- HfSeS (P3m1): DFT-r2SCAN formation energy per atom -1.68 eV/atom
- alpha-magnesium sesquicarbide: HSEsol formation energy per atom 0.17 eV/atom; vs experiment: formation enthalpy 79.5 kJ/mol, or 0.165 eV/atom (298 K)